r2SCAN+rVV10 gives a shorted capacitor of wurtzite Al0.67Sc0.33N (0001) between Mo(110) electrodes (8 cation planes thick, ordered alloy with zigzag chains of the rarer cation, bcc Mo strained to fit the film, abrupt single-domain model, with Nb in place of the metal of the electrode's first plane at its top interface, polarized away from the top interface, at the interface that the polarization points away from) (remark: not checked against measurements) a number of contacts from film N to electrode Nb, normalized by interface area of 22.9 per nm², a closest N(film)···Nb(electrode) contact of 2.15 Å, an average N–Nb contact length (N in the film, Nb in the electrode) of 2.42 Å, a number of contacts from film Al to electrode Nb, normalized by interface area of 18.1 per nm², a closest Al(film)···Nb(electrode) contact of 2.76 Å and an average Al–Nb contact length (Al in the film, Nb in the electrode) of 3.05 Å.